Calculations on Al2Tl2Se3Te (Pm, no. 6) with rev-vdW-DF2 yield a Tl-site bond length averaged over the 4 nearest neighbours of 2.874 Å.